At the DFT (r2SCAN) level, RbAu4Zn4 (space group I4/m, tetragonal) shows a crystallographic density D_x of 9.92 g cm⁻³, an E_compound − E_competing phases of 16 meV atom⁻¹, a cohesive energy of 2.54 eV/atom and a density of states at the Fermi level of 0.31 per eV per atom.
At the r²SCAN+rVV10 level, Ga2SnBi2 (space group I4/mmm, tetragonal) shows a crystallographic density D_x of 8.72 g cm⁻³, an E_compound − E_competing phases of 176 meV atom⁻¹, a cohesive energy of 2.75 eV/atom and a density of states at the Fermi level of 0.44 per eV per atom.
According to DFT (r2SCAN), Sr2AgAl3 (space group Cm, monoclinic) has a crystallographic density D_x of 3.99 g cm⁻³, an E_compound − E_competing phases of 20 meV atom⁻¹, a cohesive energy of 3.15 eV/atom and a density of states at the Fermi level of 0.63 per eV per atom.
According to DFT-PBEsol, Ni3Sn-type Ti3In has a crystallographic density D_x of 6.15 g cm⁻³, an E_compound − E_competing phases of -26 meV atom⁻¹ and a density of states at the Fermi level of 0.76 per eV per atom.